Simulation summary

[DD-RSH-CAM] ferroelectric LiNbO₃ (R3c, #161), vanadium dopant on a Li site: nearest-neighbor V-O distance (charge state +1) = 2.11 angstrom, magnitude of the V displacement from its lattice site for defect charge +1 = 0.16 angstrom, nearest-neighbor V-O distance (charge state 0) = 2.10 angstrom, magnitude of the V displacement from its lattice site for defect charge 0 = 0.15 angstrom, nearest-neighbor V-O distance (charge state -2) = 2.10 angstrom, magnitude of the V displacement from its lattice site for defect charge -2 = 0.27 angstrom
[r2SCAN] ferroelectric LiO₃Ta, vanadium dopant on a Ta site: nearest-neighbor V-O distance (charge state +4) = 1.67 angstrom, magnitude of the V displacement from its lattice site for defect charge +4 = 0.64 angstrom, nearest-neighbor V-O distance (charge state +3) = 1.72 angstrom, magnitude of the V displacement from its lattice site for defect charge +3 = 0.59 angstrom, nearest-neighbor V-O distance (charge state +2) = 1.72 angstrom, magnitude of the V displacement from its lattice site for defect charge +2 = 0.33 angstrom
[DD-RSH-CAM] zircon-type O₄SiZr, vanadium dopant on a Si site: nearest-neighbor V-O distance (charge state -2) = 1.92 angstrom, magnitude of the V displacement from its lattice site for defect charge -2 = 0.01 angstrom, nearest-neighbor V-O distance (charge state -3) = 1.91 angstrom, magnitude of the V displacement from its lattice site for defect charge -3 = 0.03 angstrom